YSc2InN4 in Pmm2, neutral N interstitial, 32-atom cell; PBE; largest displacement of a host atom 0.655 Å
In3P2As in C222, #21, neutral In interstitial, 24-atom cell; PBE; largest displacement of a host atom 0.313 Å
TiMg2GeO6 in R3, #146, neutral Ge interstitial, 40-atom cell; PBEsol; largest displacement of a host atom 0.621 Å
PdTe2 in P-3m1, neutral B interstitial, 27-atom cell; PBEsol; largest displacement of a host atom 1.621 Å
Ba3ZrSn2O9 in P4/mmm, neutral Li interstitial, 30-atom cell; r2SCAN; largest displacement of a host atom 0.349 Å
TaNbCN in P3m1, neutral O interstitial, 36-atom cell; r2SCAN; largest displacement of a host atom 0.152 Å
NbSiC2 in P63mc, neutral O interstitial, 32-atom cell; r2SCAN; largest displacement of a host atom 0.103 Å
titanium platinum silicide (TiPtSi) in F-43m, #216, neutral interstitial Li atom, 24-atom cell; PBE; largest displacement of a host atom 0.068 Å
Si3CGe2 in Cm, #8, neutral Si vacancy (next to 2 C), 30-atom cell; PBEsol; largest displacement of a host atom 0.576 Å
rock-salt HfN in Fm-3m, #225, neutral interstitial C atom, 32-atom cell; PBEsol; largest displacement of a host atom 1.402 Å
Ge2Sb2Te5 in Cm, #8, neutral Ge interstitial, 36-atom cell; PBE; largest displacement of a host atom 0.228 Å
SnZrS3Se in P3m1, #156, neutral S interstitial, 24-atom cell; r2SCAN+D3(BJ); largest displacement of a host atom 1.044 Å
Hf2TiNiSi8 in Pm, neutral Hf interstitial, 24-atom cell; PBEsol; largest displacement of a host atom 1.225 Å
strontium bromide (SrBr2) in Pnma, #62, neutral Sr interstitial, 24-atom cell; PBE; largest displacement of a host atom 2.467 Å
Al4P3As in Pm, #6, neutral P interstitial, 32-atom cell; PBEsol; largest displacement of a host atom 1.135 Å
Li3PS4 in I-42m, #121, neutral P on the S site, 32-atom cell; r2SCAN; largest displacement of a host atom 0.147 Å